Q: What does rev-vdW-DF2//r²SCAN+rVV10 give for the reaction O-H* + Hf(MeCp)2Me(OMe) → O-Hf(MeCp)Me(OMe)* + MeCpH (first ligand exchange) on hydroxylated (101) surface of α-cristobalite SiO2, 4.9 OH nm⁻², all single silanols (A = 1.63 nm² per surface cell) (remark: r2SCAN+rVV10 missed its lab check on barriers)?
A: The surface reaction barrier from the adsorbed reactant, E_act is 1.22 eV, the saddle-point energy relative to the separated reactants is 0.18 eV, the reverse activation barrier measured from the adsorbed final state is 0.81 eV and the energetic span of the reaction path, desorption included (largest rise from any state to a later one) is 1.22 eV.

Q: What does HSE06-D3(BJ)//r²SCAN+rVV10 with a CCSD(T) cluster correction give for the reaction Si-H* + SiH3(NSi2H6) → Si-NSi2H6* + SiH4 (ligand's swap with surface hydrogen) on Si(100)-(2×1), with one H on each dimer atom (1.18 nm² cell) (remark: not checked against measurements; the saddle covers only part of the step)?
A: The E(TS) − E(adsorbed reactants) is 1.77 eV, the relative energy of the TS (separated reactants = 0) is 1.19 eV, the E(TS) − E(adsorbed products) is 1.68 eV and the overall barrier for reaction and desorption, taken as the largest uphill energy difference from any earlier to any later state is 1.77 eV.